HSE06 predicts that a germanium substitutional on nitrogen (Ge_N) in wurtzite gallium(III) nitride (P63mc) (charge +2, spin 3/2, about C3v symmetry, nucleus: Ga with 4 N at 1.95 to 1.96 Å, 3.31 Å from the atom with the most spin) has a ⁶⁹Ga quadrupole coupling constant of -4.08 MHz, an asymmetry parameter η of 0.00, a site spin magnetisation (Voronoi-cell integration) of 0.001 electrons, a spin-up minus spin-down s occupation in the atom's PAW sphere of -0.001 electrons, a PAW-sphere p spin population of the atom of -0.002 electrons and a d-projected spin magnetization within the atom's PAW sphere of 0.001 electrons.